Calculated properties

lone Co ad-atom directly on InAs(110), with no layer in between by r²SCAN+rVV10 (remark: the adatom is only metastable, as it can enter the surface; the adatom is metastable, as it's lower once it enters or rearranges the surface; it lies within the top layers, so is no ordinary adatom) => nearest-neighbor As distance at the lowest-energy site 2.38 angstrom, vertical distance above the outermost atom of the clean surface, at the minimum-energy site -0.57 angstrom, q_Bader at the most stable adsorption site 0.22 e, unsigned Hirshfeld spin moment of the adatom in its ground-state adsorption site 1.58 μ_B